Computed values

[revPBE] Al2CdMgSc4 (space group R-3m): mean density of states in a window of roughly ±0.2 eV centred on E_F = 0.690 states/eV per atom
[revTPSS] B2 CoFe (space group Pm-3m): mean density of states in a window of roughly ±0.2 eV centred on E_F = 0.624 states/eV per atom, spin polarisation of the electronic states near the Fermi level = -53.45 %, maximum spin magnetic moment on a single atom = 2.768 μB; vs experimental value: ordered moment = 3 μB (CuZn type, for Fe, ordered state)
[LDA (VWN)] S2Zr (space group Fm-3m) (remark: doubtful): mean density of states in a window of roughly ±0.2 eV centred on E_F = 0.219 states/eV per atom
[LDA] Ni2AgSn (space group Fm-3m), +1.5% uniaxial strain along [111]: mean density of states in a window of roughly ±0.2 eV centred on E_F = 0.543 states/eV per atom, mean Fermi speed = 6.326 10⁵ m/s, total energy per atom referenced to zero strain = 1.943 meV per atom, longitudinal stress in uniaxial tension (+) or compression (−) = 2.892 GPa
[LDA] Ca2NbO6Ti (space group P4/mmm), cell parameters taken from Pb2TiNbO6: mean density of states in a window of roughly ±0.2 eV centred on E_F = 0.210 states/eV per atom
[LDA] Ti2CN (space group R-3m), +2.25% biaxial strain in the (0001) plane, other dimensions held: mean density of states in a window of roughly ±0.2 eV centred on E_F = 0.328 states/eV per atom, mean Fermi speed = 5.932 10⁵ m/s, total energy per atom referenced to zero strain = 20.48 meV per atom, average of the two in-plane principal stresses (tension taken as positive) = 15.10 GPa
[LDA] SbTaS4 (space group Cm), at 4.5 GPa: mean density of states in a window of roughly ±0.2 eV centred on E_F = 0.292 states/eV per atom
[PBE] Hf3N4Zr (space group Cmmm): mean density of states in a window of roughly ±0.2 eV centred on E_F = 0.306 states/eV per atom